Compound  System  Functional  Remark  Result
amorphous InGaZnO4  reaction In-O + H2 → In-H + H-O of one molecule with one In-O bond, at one 2.09 Å bond picked for a low transition state, with the attacked In bonded to 5 O, and the leaving O to 1 Zn and 2 In at angles of 93° and 132° to the bond, at the transition state  r2SCAN+rVV10  a learned potential made the glass; other bonds change too; reducing the cations instead may be far more favourable  q$_{Bader}$(attacked In) 1.89 e; Bader charge q(O) of the leaving atom -1.21 e; q$_{Bader}$(attacking H of the molecule) -0.28 e; QTAIM charge of the transferred H atom 0.29 e
In$_2$O$_3$ in the amorphous state  reaction In-O + NH3 → In-NH2 + H-O of one molecule with one In-O bond, at one 2.21 Å bond picked for a low transition state, with the attacked In bonded to 5 O, and the leaving O to 4 In at angles of 86°, 94° and 146° to the bond, in the product  r2SCAN+rVV10  a learned potential made the glass; other bonds change too  q$_{Bader}$(attacked In) 1.87 e; Bader charge q(O) of the leaving atom -1.34 e; Bader charge on the N atom of the molecule -1.37 e; QTAIM charge of the transferred H atom 0.63 e